Neutral Li on the In site in ordered LiIn0.5Ga0.5Te2 in I-4 (40-atom supercell, elemental reference states) was studied in SCAN (remark: doubtful: it includes the strain energy of another functional's geometry), where its formation energy equals 1.41 eV.
A neutral Y-on-Ca antisite in CaY2Al9 in R-3m (48-atom cell, from the pure elements) was studied in revTPSS (remark: doubtful: it includes the strain energy of another functional's geometry), where its formation energy equals -0.51 eV.
Within LDA, a neutral Mn-site vacancy in Mn2Zn5Ga in Pbam (32-atom supercell, elemental reference states) (remark: doubtful: it includes the strain energy of another functional's geometry) is found to have a formation energy of 1.20 eV.
Within r2SCAN, neutral Hf on the Zr site (site 2 of 2) in ordered Hf0.25Zr0.5Ti0.25S2 in Cm (24-atom supercell, elemental reference states) (remark: doubtful: it includes the strain energy of another functional's geometry) is found to have a formation energy of -0.11 eV.
Within MACE-MPA-0 (machine-learned potential), the neutral H interstitial in PuO2 (plutonium dioxide) in Fm-3m (24-atom cell, O-rich growth conditions) is found to have a formation energy of 1.07 eV.
Within r2SCAN, the neutral C interstitial in Ta5BGe3 in P63/mcm (36-atom supercell, elemental reference states) is found to have a formation energy of 2.60 eV.
A neutral Te vacancy in LaYSbTe in R3m (28-atom cell, from the pure elements) was studied in HSE06 (remark: doubtful: it includes the strain energy of another functional's geometry), where its formation energy equals 4.21 eV.
Within MACE-MPA-0 (machine-learned potential), a neutral Cu-site vacancy in K2CuIrH6 in P-3m1 (60-atom supercell, elemental reference states) (remark: doubtful: the cell's symmetry or starting geometry may have kept it from a lower structure) is found to have a formation energy of 0.21 eV.
A neutral In-site vacancy (next to 2 Al and 10 In) in ordered In0.875Al0.125 in Fm-3m (32-atom cell, Al-rich growth conditions) was studied in MS1 (remark: doubtful: it includes the strain energy of another functional's geometry), where its formation energy equals 0.19 eV.
Neutral Ag on the Sn site (site 1 of 3) in Sr2Ir3AgSn4 in P-4m2 (30-atom supercell, elemental reference states) was studied in r2SCAN+SOC (remark: doubtful: it includes the strain energy of another functional's geometry), where its formation energy equals 1.50 eV.
Neutral interstitial Sn in SrMgAlSn2 in I-4m2 (45-atom supercell, elemental reference states) was studied in r2SCAN+D3(BJ)+SOC (remark: doubtful: it includes the strain energy of another functional's geometry), where its formation energy equals 1.71 eV.
A neutral Al-site vacancy (10-fold site) in YAg6Al4 in P-6m2 (33-atom supercell, elemental reference states) was studied in r2SCAN+SOC (remark: doubtful: it includes the strain energy of another functional's geometry), where its formation energy equals 1.28 eV.
Within r2SCAN, a neutral vanadium-site vacancy in V6MnIn in Pm-3 (32-atom supercell, elemental reference states) is found to have a formation energy of 2.79 eV.
A neutral H interstitial in YRu2Zn2C in P4/mmm (24-atom cell, from the pure elements) was studied in OFR2 (remark: doubtful: it includes the strain energy of another functional's geometry), where its formation energy equals -0.04 eV.
Within r2SCAN+D3(BJ)-ATM, neutral Al on the Ga site (site 4 of 4) in InGa4Al2As7 in R3m (42-atom supercell, elemental reference states) (remark: doubtful: it includes the strain energy of another functional's geometry) is found to have a formation energy of -0.33 eV.
Within r2SCAN, a neutral La-site vacancy (next to 3 P and 3 S) in La8P4S3 in C2/m (30-atom supercell, elemental reference states) is found to have a formation energy of 4.25 eV.